Computed values

Calculations on Va_Cu^0 (site 3 of 3) in Ga3ZnCu4Ca2 (space group P-4m2) (30-atom cell, from the pure elements) with PET-OMAD-S (machine-learned potential) yield a formation energy of 0.50 eV.
With PBEsol, we obtain for a neutral Ni-on-Fe antisite (next to 4 Ni and 8 Pd) in MnFe2Pd4Ni5 (space group P4mm) (48-atom cell) a density of states within about 0.4 eV of the Fermi energy of 0.926 states/eV per atom, a spin polarization ratio near the Fermi energy of -36.63 %, a cell spin magnetic moment of 53.61 Bohr magnetons and a largest local spin magnetic moment μ_spin of 3.499 Bohr magnetons.
Calculations on P_As in Zr2ScAs (space group Cmcm) (1 in 6) with r2SCAN yield a lattice parameter along the a axis of 3.602 angstrom, a b of 10.63 angstrom, a cell length c of 8.720 angstrom, a ⟨dNN⟩ (dopant site, 9-fold coordination) of 2.810 angstrom and an atomic volume change ΔΩ/Ω0 of -0.749 %.
Calculations on Cd substituting for Ga in BaMnGa2Ge (space group P2/m) (1 in 12) with r2SCAN yield a density of states within about 0.4 eV of the Fermi energy of 0.369 states/eV per atom.
With r2SCAN+D3(BJ)-ATM, we obtain for Pd_Sn in zeta′-SnAu5 (1 in 4) (remark: doubtful) a density of states within about 0.4 eV of the Fermi energy of 0.346 states/eV per atom.
Calculations on a (10-11) slab of Sn6Co6Ti (space group P6/mmm) (8.0 Å film) with PBEsol (remark: doubtful) yield a density of states within about 0.2 eV of the Fermi energy of 1.103 states/eV per atom, a spin polarization ratio near the Fermi energy of -22.38 % and a largest local spin magnetic moment μ_spin of 1.047 Bohr magnetons.
Calculations on Br_O (next to 1 Ir) in IrBa2O4 (space group I4/mmm) (1 in 20) with r2SCAN yield a substitutional energy of 2.12 eV.
With r2SCAN, we obtain for Ga_Zn in ZnCo2Y2 (space group P4/mbm) (1 in 6) a lattice parameter along the a axis of 6.950 angstrom, a cell length c of 3.961 angstrom, a ⟨dNN⟩ (dopant site, 4-fold coordination) of 2.866 angstrom and an atomic volume change ΔΩ/Ω0 of 4.806 %.
With rev-vdW-DF2, we obtain for W5Nb2 (space group R-3m) a density of states within about 0.2 eV of the Fermi energy of 0.416 states/eV per atom.
Calculations on Cd_Zn in CrZn2MgN4 (space group Pmn21) (1 in 8) with r2SCAN yield a lattice parameter along the a axis of 6.452 angstrom, a b of 5.559 angstrom, a cell length c of 5.241 angstrom, a ⟨dNN⟩ (dopant site, 4-fold coordination) of 2.196 angstrom and an atomic volume change ΔΩ/Ω0 of 2.015 %.
With r2SCAN, we obtain for Mo_Fe in B2 FeCo (space group Pm-3m) (1 in 16) a density of states within about 0.4 eV of the Fermi energy of 0.477 states/eV per atom, a spin polarization ratio near the Fermi energy of -39.93 %, a cell spin magnetic moment of 74.2 Bohr magnetons and a largest local spin magnetic moment μ_spin of 3.099 Bohr magnetons.
Calculations on the (311) surface of ThS2 (space group Fm-3m) (11.9 Å film) with PBEsol+SOC yield an E_vac − E_VBM of 5.39 eV.
Calculations on the (11-20) surface of Nb2WMoC4 (space group P3m1) (4.4 Å film) with HISS yield a density of states within about 0.2 eV of the Fermi energy of 0.268 states/eV per atom.
Calculations on a (001) slab of ZnRuO4 (space group P2/c) (10.0 Å film) with r2SCAN yield a mean nearest-neighbour (NN) spacing of 1.832 angstrom, a slab thickness between the outermost nuclei of 9.367 angstrom and a minimum atomic pair distance r_min of 1.740 angstrom.
Calculations on a (11-20) slab of NiCoRu2 (space group R-3m) (7.8 Å film) with HSE06 yield a calculated Eg of 0.00 eV.
Calculations on Ga8Co4Y (space group I4/mmm) with PBEsol yield a density of states within about 0.4 eV of the Fermi energy of 0.727 states/eV per atom.